Crystal	Case	Theory	Remark	Result
solid V2(OiPr)8	molecular solid, P-1, 1 f.u. per primitive cell	r2SCAN+rVV10//rev-vdW-DF2	the same calculation in rev-vdW-DF2 missed its lab check on differences between like compounds; melting and decomposition are ignored	vapour pressure at 0 °C expressed as log₁₀(p/Pa) -3.7; vapour pressure at 25 °C expressed as log₁₀(p/Pa) -1.6; vapour pressure at 50 °C expressed as log₁₀(p/Pa) 0.1; vapour pressure at 100 °C expressed as log₁₀(p/Pa) 2.9; T_subl at p_sat = 1 Torr 357 K
solid Bi2(Et)4	molecular crystal, space group P21/c, Z = 2 in the primitive cell	r2SCAN-D4//rev-vdW-DF2	the same calculation in rev-vdW-DF2 missed its lab check on differences between like compounds; melting and decomposition are ignored; this method overstates metal-organics' vapor pressures, on average over tenfold	vapour pressure at 0 °C expressed as log₁₀(p/Pa) 0.3; vapour pressure at 25 °C expressed as log₁₀(p/Pa) 1.8; vapour pressure at 50 °C expressed as log₁₀(p/Pa) 3.0; vapour pressure at 100 °C expressed as log₁₀(p/Pa) 4.9; T_subl at p_sat = 1 Torr 305 K
solid Zn4(C5H9O)4(Et)4 (C5H9O has SMILES [O-]CC1CCC1)	molecular crystal, space group I41/a, Z = 2 in the primitive cell	PBE0-D4//rev-vdW-DF2	the same calculation in rev-vdW-DF2 missed its lab check on differences between like compounds; melting and decomposition are ignored; this method overstates metal-organics' vapor pressures, on average over tenfold	vapour pressure at 25 °C expressed as log₁₀(p/Pa) -5.9; vapour pressure at 175 °C expressed as log₁₀(p/Pa) 3.4; vapour pressure at 225 °C expressed as log₁₀(p/Pa) 5.2; vapour pressure at 275 °C expressed as log₁₀(p/Pa) 6.7; T_subl at p_sat = 1 Torr 419 K
solid Os(C9H5F3N3)2(CO)2 (C9H5F3N3 has SMILES FC(F)(F)c1cc(-c2ccccn2)[n-]n1)	molecular crystal, space group P2/c, 4 formula units per primitive cell, an ordered model of a disordered crystal	r2SCAN-D4//rev-vdW-DF2	the same calculation in rev-vdW-DF2 missed its lab check on differences between like compounds; melting and decomposition are ignored; this method overstates metal-organics' vapor pressures, on average over tenfold; a very soft mode may overstate the entropy and pressure	vapour pressure at 25 °C expressed as log₁₀(p/Pa) -8.3; vapour pressure at 175 °C expressed as log₁₀(p/Pa) 0.5; vapour pressure at 225 °C expressed as log₁₀(p/Pa) 2.2; vapour pressure at 275 °C expressed as log₁₀(p/Pa) 3.6; T_subl at p_sat = 1 Torr 495 K
solid C12H24B2O4 (SMILES CC1(C)OB(B2OC(C)(C)C(C)(C)O2)OC1(C)C)	molecular crystal, sp. gr. P21/c, Z_prim = 2, one ordered configuration of the disordered crystal	r2SCAN+rVV10//rev-vdW-DF2	the same calculation in rev-vdW-DF2 missed its lab check on differences between like compounds; melting and decomposition are ignored; a very soft mode may overstate the entropy and pressure	vapour pressure at 25 °C expressed as log₁₀(p/Pa) -2.8; vapour pressure at 75 °C expressed as log₁₀(p/Pa) -0.1; vapour pressure at 125 °C expressed as log₁₀(p/Pa) 2.0; vapour pressure at 175 °C expressed as log₁₀(p/Pa) 3.6; T_subl at p_sat = 1 Torr 402 K
solid Fe(C14H15)(C5Me5) (C14H15 has SMILES Cc1c2c(c(C)[c-]3cccc13)CCC2)	molecular crystal, space group P-1, 2 formula units per primitive cell	r2SCAN+rVV10//rev-vdW-DF2	the same calculation in rev-vdW-DF2 missed its lab check on differences between like compounds; melting and decomposition are ignored	vapour pressure at 25 °C expressed as log₁₀(p/Pa) -6.6; vapour pressure at 125 °C expressed as log₁₀(p/Pa) -0.6; vapour pressure at 175 °C expressed as log₁₀(p/Pa) 1.4; vapour pressure at 225 °C expressed as log₁₀(p/Pa) 3.0; T_subl at p_sat = 1 Torr 470 K